DFT results

According to rev-vdW-DF2//r²SCAN+rVV10, the reaction MoOF4 → MoF4* + O* at a full inhibitor layer of butanethiol (bound by BuSH → C4H9* + S* + ½ H2; 2.7 per nm²) on bare tungsten(110) (1.48 nm² cell) (remark: not checked against measurements; an unconfirmed saddle; the inhibitors move aside, over an unknown barrier) has an apparent activation energy relative to the separated reactants of -1.77 eV, a transition-state energy relative to the adsorbed state of 0.60 eV and a TS energy on the inhibited surface relative to that on the uninhibited surface, each at its best site of 1.81 eV.

At the r²SCAN+rVV10 level, the reaction Ta(NMe2)5 → C10H29N5Ta* + H* (by C-H scission; Ta(NMe2)5 = pentakis(dimethylamido)tantalum) at a full inhibitor layer of (dimethylamino)trimethylsilane (bound by SiMe3(NMe2) → SiC5H14N* + ½ H2; 1.9 per nm²), less one molecule per cell, on bare ruthenium(0001) (1.57 nm² cell) (remark: not checked against measurements) shows an apparent activation energy relative to the separated reactants of -0.61 eV, a transition-state energy relative to the adsorbed state of 0.86 eV, a TS energy on the inhibited surface relative to that on the uninhibited surface, each at its best site of 1.54 eV and a reaction energy from the separated reactants to the adsorbed products of -1.70 eV.

According to HSE06-D3(BJ)//r²SCAN+rVV10, the reaction N-H* + Mo(MeCp)(CO)2(NO) → N-Mo(CO)2(NO)* + MeCpH (Mo(MeCp)(CO)2(NO) = dicarbonyl(methylcyclopentadienyl)(nitrosyl)molybdenum) at a full inhibitor layer of acetylacetone (enol) (bound by Hacac + NH2* → C5H7O2* + NH3; 3.4 per nm²), less one molecule per cell, on NH<sub>2</sub>/NH-terminated amorphous Si<sub>3</sub>N<sub>4</sub> (4.3 NH<sub>2</sub>/nm², 4.3 NH/nm²) (1.16 nm² cell) (remark: not checked against measurements; an unconfirmed saddle; its edge-sharing tetrahedra may be unusually reactive; one patch of a glass that a learned potential made; the slab has a lower form) has an apparent activation energy relative to the separated reactants of 1.88 eV, a transition-state energy relative to the adsorbed state of 2.72 eV and a TS energy on the inhibited surface relative to that on the uninhibited surface, each at its best site of 1.40 eV.

At the rev-vdW-DF2//r²SCAN+rVV10 level, the reaction O-H* + RuO4 → O-RuO3(OH)* at a full inhibitor layer of butyltrihydroxysilane (bound by Si(nBu)(OH)3 + H* → SiC4H11O2* + H2O; 2.8 per nm²), less one molecule per cell, on a-SiO<sub>2</sub> slab with 4.1 surface OH per nm² (1.45 nm² cell) (remark: not checked against measurements; one patch of a glass that a learned potential made; the slab has a lower form) shows an apparent activation energy relative to the separated reactants of 0.75 eV, a transition-state energy relative to the adsorbed state of 1.27 eV, a TS energy on the inhibited surface relative to that on the uninhibited surface, each at its best site of 0.04 eV and a reaction energy from the separated reactants to the adsorbed products of 0.47 eV.

At the optB88-vdW//r²SCAN+rVV10 level, the reaction [C6H5N]H* + Hf(NMe2)4 → [C6H5N]Hf(NMe2)3* + HNMe2 (Hf(NMe2)4 = tetrakis(dimethylamido)hafnium) at a full inhibitor layer of aniline (bound by aniline + OH* → C6H6N* + H2O; 4.5 per nm²), less one molecule per cell, on a-Al<sub>2</sub>O<sub>3</sub> slab with 7.2 surface OH per nm² (1.11 nm² cell) (remark: not checked against measurements; one patch of a glass that a learned potential made; the slab has a lower form) shows an apparent activation energy relative to the separated reactants of 0.71 eV, a transition-state energy relative to the adsorbed state of 1.71 eV, a reaction energy from the separated reactants to the adsorbed products of 0.41 eV and a ΔE<sub>r</sub> for non-interacting reactants going to non-interacting products of 0.25 eV.

At the rev-vdW-DF2//r²SCAN+rVV10 level, the reaction Mo(NMe2)4 → C8H23MoN4* + H* (by C-H scission; Mo(NMe2)4 = tetrakis(dimethylamido)molybdenum) at a full inhibitor layer of bis(dimethylamino)dimethylsilane (bound by SiMe2(NMe2)2 → SiC6H17N2* + ½ H2; 2.0 per nm²) on bare molybdenum(110) (1.54 nm² cell) (remark: not checked against measurements; the inhibitors move aside, over an unknown barrier) shows an apparent activation energy relative to the separated reactants of 1.22 eV and a TS energy on the inhibited surface relative to that on the uninhibited surface, each at its best site of 4.76 eV.

According to rev-vdW-DF2//r²SCAN+rVV10, the reaction [C5H13O2Si]* + Ru(tmm)(CO)3 → [C5H13O2Si]Ru(tmm)(CO)2* + CO (Ru(tmm)(CO)3 = tricarbonyl(trimethylenemethane)ruthenium) at a full inhibitor layer of trimethoxy(propyl)silane (bound by Si(nPr)(OMe)3 + H* → SiC5H13O2* + CH4O; 1.6 per nm²), less one molecule per cell, on a-Ta<sub>2</sub>O<sub>5</sub> slab with 4.7 surface OH per nm² (1.27 nm² cell) (remark: not checked against measurements; an unconfirmed saddle; one patch of a glass that a learned potential made; the slab has a lower form) has an apparent activation energy relative to the separated reactants of 1.39 eV and a transition-state energy relative to the adsorbed state of 1.97 eV.

According to r²SCAN+rVV10, the reaction [C4H9S]* + Hf(MeCp)2Me2 → Me* + [C4H9S]Hf(MeCp)2Me (Hf(MeCp)2Me2 = dimethylbis(methylcyclopentadienyl)hafnium) at a full inhibitor layer of butanethiol (bound by BuSH + OH* → C4H9S* + H2O; 3.3 per nm²) on amorphous HfO2 with 6.7 OH per nm² (1.19 nm² cell) (remark: not checked against measurements; an unconfirmed saddle; one patch of a glass that a learned potential made) has an apparent activation energy relative to the separated reactants of 0.58 eV and a transition-state energy relative to the adsorbed state of 1.39 eV.

According to r²SCAN+rVV10, the reaction Si-O + HCl → Si-Cl + H-O of one molecule with one Si-O bond in amorphous fluorinated silicon oxide (SiOF) with 7 at.% fluorine (simulation cell Si<sub>36</sub>F<sub>8</sub>O<sub>68</sub>) (mean over 3 typical bonds) (remark: barely checked against measurements; the glass is a bond-switching model; probably about 0.2 eV too low, to judge by coupled cluster on molecules; at some sites the attacked bond doesn't fully break) has an energy of the transition state with respect to the separated reactants (free molecule and glass) of 1.62 eV and a reaction barrier measured from the molecule's most stable state beside the bond of 1.61 eV.

At the optB88-vdW//r²SCAN+rVV10 level, the reaction CoCp2 → Co(C5H5)* + C5H5* (CoCp2 = bis(cyclopentadienyl)cobalt) at a full inhibitor layer of acetylacetone (enol) (bound by Hacac → C5H7O2* + ½ H2; 2.7 per nm²), less one molecule per cell, on bare copper(111) (1.48 nm² cell) (remark: not checked against measurements; an unconfirmed saddle; the inhibitors move aside, over an unknown barrier) shows an apparent activation energy relative to the separated reactants of 0.63 eV, a transition-state energy relative to the adsorbed state of 1.87 eV and a TS energy on the inhibited surface relative to that on the uninhibited surface, each at its best site of 0.01 eV.

At the rev-vdW-DF2//r²SCAN+rVV10 level, the reaction Hf(NMe2)4 → Hf(NMe2)3* + NMe2* (Hf(NMe2)4 = tetrakis(dimethylamido)hafnium) at a full inhibitor layer of aniline (bound by aniline + OH* → C6H6N* + H2O; 4.2 per nm²), less one molecule per cell, on Cu<sub>2</sub>O(100) with 5.6 bridging OH per 100 Å² (model for the native oxide on copper) (1.43 nm² cell) (remark: not checked against measurements; the top may be a constrained point on the way into the layer) shows an apparent activation energy relative to the separated reactants of 1.54 eV.

At the HSE06-D3(BJ)//r²SCAN+rVV10 level, the reaction O-H* + MoCl5 → O-MoCl4* + HCl at a full inhibitor layer of butanethiol (bound by BuSH + OH* → C4H9S* + H2O; 2.7 per nm²), less one molecule per cell, on a-TiO<sub>2</sub> slab with 4.1 surface OH per nm² (1.46 nm² cell) (remark: not checked against measurements; from a constrained structure, not a true saddle; one patch of a glass that a learned potential made; the true top may be higher) shows an apparent activation energy relative to the separated reactants of -0.51 eV, a transition-state energy relative to the adsorbed state of 1.46 eV and a TS energy on the inhibited surface relative to that on the uninhibited surface, each at its best site of 0.61 eV.